Computed values

## Y8CuSe7 [I4/mmm], tellurium on the selenium site (site 2 of 2), on 1 of 14 sublattice sites
DFT-r2SCAN results
lattice parameter a: 8.211 Å
lattice parameter c: 11.59 Å
average distance from the impurity site to the 6 nearest atoms: 3.003 Å
lattice volume change on a per-atom basis: 1.537 %

## Ba5Sr2(11-20) [R-3m], 10.2 Å slab
BEEF-vdW results
electronic DOS in a window of about ±0.2 eV centered on the Fermi energy: 1.359 states/eV per atom

## Cs2TiF6(110) [Fm-3m], 12.7 Å slab
r²SCAN+D3(BJ)-ATM+SOC results
CBM depth below vacuum: 3.33 eV

## VNi3Se4 [P-43m], tantalum on the vanadium site, on 1 of 4 sublattice sites
DFT-r2SCAN results
lattice parameter a: 5.413 Å
average distance from the impurity site to the 4 nearest atoms: 2.481 Å
lattice volume change on a per-atom basis: 0.811 %

## Ta3TiV6W2 [R3m]
DFT-PBEsol results
formation energy from the elements: -0.10 eV per atom

## MgCd2ZnTe4 [Cm]
DFT-HSE06 results
computed E_gap: 2.01 eV

## D019 WIr3, silver on the iridium site, on 1 of 18 sublattice sites
DFT-r2SCAN results
ΔE_sub: 2.34 eV

## Sc2SbSe [R-3m], molybdenum on the scandium site, on 1 of 14 sublattice sites
DFT-r2SCAN results
lattice parameter a: 3.988 Å
lattice parameter c: 19.63 Å
average distance from the impurity site to the 6 nearest atoms: 2.791 Å
lattice volume change on a per-atom basis: -1.385 %